Calculated properties

Q: What does r²SCAN+rVV10 give for V4WRu3 in Im-3m?
A: The frequency ν_NQR of the highest ⁵¹V NQR transition is 0.52 MHz.